Task: estimate the r²SCAN result for P-for-Mo substitution at the (103)[010] symmetric tilt grain boundary in MoSi2 with the C11b structure (1 solute atom per 0.99 nm²) (remark: not checked against measurements).
Answer: energy to transfer the solute from a substitutional site in bulk MoSi2 to its most stable site on either fracture surface -4.85 eV